First-principles data

PBEsol on HSE06 bands + SOC gives Y2ScInN4 (I4/mmm) (at 3 GPa) a μn (directional avg., T = 300 K) of 513.1 cm²/Vs, an in-plane (basal) electron mobility at 300 K of 427.8 cm²/Vs, a μe along c at 300 K of 683.6 cm²/Vs, an orientation-averaged mobility of holes at 300 K of 91.78 cm²/Vs, a mobility of holes parallel to the basal plane at T = 300 K of 128.1 cm²/Vs and a hole mobility parallel to c at T = 300 K of 19.14 cm²/Vs.